Simulation summary

* Hf2AlGe4 [P-4m2], W substituting for Hf, 1 in 8: TM mean density of states in a window of roughly ±0.4 eV centred on EF 0.285 states/eV per atom
* NaBaNb2O6 [Cmmm]: DFT (LDA) mean density of states in a window of roughly ±0.4 eV centred on EF 0.177 states/eV per atom
* orthorhombic BaNb₆O₉Zn [Pmm2], middle pair: DFT-r2SCAN mean density of states in a window of roughly ±0.4 eV centred on EF 0.274 states/eV per atom
* MoPt2 [Cmcm], neutral Pt vacancy, 36-atom cell: DFT-r2SCAN mean density of states in a window of roughly ±0.4 eV centred on EF 0.574 states/eV per atom
* monoclinic AlLa₂OSr [P2/m]: SG4 mean density of states in a window of roughly ±0.4 eV centred on EF 0.567 states/eV per atom
* ZrTiCoNiGe2 [Pm]: DFT-PBEsol mean density of states in a window of roughly ±0.4 eV centred on EF 0.725 states/eV per atom, formation energy referenced to the Pmc21 phases of Zr₂CoNiGe₂ and Ti₂CoNiGe₂ 15.33 meV atom⁻¹
* Nb3Zn [Pm-3n], neutral Zn vacancy, 32-atom cell: DFT-PBEsol mean density of states in a window of roughly ±0.4 eV centred on EF 1.251 states/eV per atom
* tetragonal Be₁₂Nb₁₇V [P4/m]: r2SCAN+SOC mean density of states in a window of roughly ±0.4 eV centred on EF 0.911 states/eV per atom
* tetragonal Cu₄Rh [I4/m], Oᵢ×, calculated in a cell of 30 atoms: DFT-r2SCAN mean density of states in a window of roughly ±0.4 eV centred on EF 0.582 states/eV per atom
* tetragonal Ag₉GaIn₂ [P4/mmm], Inᵢ×, calculated in a cell of 24 atoms: SCAN+rVV10 (remark: doubtful) mean density of states in a window of roughly ±0.4 eV centred on EF 0.260 states/eV per atom
* Bi2Te3-type In2Te3 [R-3m], Hg substituting for In, 1 in 14: DFT (LDA) mean density of states in a window of roughly ±0.4 eV centred on EF 0.443 states/eV per atom
* trigonal SSe₅Sn₂Ta [P3m1], Sb_Sn (next to 6 Se), 1 in every 8 substituted: optB88-vdW mean density of states in a window of roughly ±0.4 eV centred on EF 0.300 states/eV per atom
* orthorhombic B₄Ir₅Sc₂ [Fmmm], V_B×, calculated in a cell of 33 atoms: DFT-r2SCAN mean density of states in a window of roughly ±0.4 eV centred on EF 0.261 states/eV per atom
* tetragonal CoIrW₂ [P4/mmm]: HSEsol mean density of states in a window of roughly ±0.4 eV centred on EF 0.362 states/eV per atom
* tetragonal Ag₄CaP₂ [P4₂/mnm], V_Ag×, calculated in a cell of 28 atoms: OFR2 mean density of states in a window of roughly ±0.4 eV centred on EF 0.197 states/eV per atom
* orthorhombic Cu₂YZn [Pnma]: DFT-PBEsol mean density of states in a window of roughly ±0.4 eV centred on EF 0.511 states/eV per atom, modulus of rigidity (Hill average) 35.85 GPa, E_Hill 95.88 GPa, Poisson's ratio νH in the Hill approximation 0.337, polycrystalline longitudinal elastic wave velocity vl 4.497 km/s, polycrystalline shear wave velocity 2.228 km/s